Calculated properties

Na2HgSiS3Se (space group Cm) | DFT-r2SCAN | electron band mass 0.24 m_e
L10 VIr (space group P4/mmm) | HSEsol | density of electronic states g(E) within roughly 0.2 eV on either side of the Fermi level 0.754 states/eV per atom | Fermi-surface average of vF 5.923 10⁵ m/s
Mg2PdAg (space group Fm-3m) | BEEF-vdW | heat of formation -0.5 eV/atom
Zn3CdBi2P2N8 (space group P1), on the lattice of Zn3CdIn2P2N8 | DFT-PBEsol (remark: without LO-TO splitting) | highest Γ-point phonon frequency 948 cm-1